DFT results

chalcopyrite CuInS2 in I-42d, no. 122, Sb_Cu center, substituted fraction x = 1/8
functional: hybrid DFT (HSE06)
calculated widest gap near the Fermi level: 0.990 eV
calculated gap between filled and empty levels: 0.990 eV
observed: undoped CuInS2 (chalcopyrite, I-42d): band gap = 1.53 eV (300 K)

Sr4GeS5 in I4, neutral S vacancy (5-fold site), 40-atom cell, from the pure elements
functional: PET-MAD-S 1.6 (machine-learned potential)
defect formation energy: 3.98 eV